Lu2TeS (R3m) was studied in DFT-HSE06, where its volume equals 23.1 Å³ per atom.
Pt<sub>4</sub>Sr<sub>2</sub>Si<sub>3</sub> (I-4m2) ((100) in-plane biaxial strain of -3%) was studied in DFT-HSE06, where its calculated band gap equals 0.00 eV.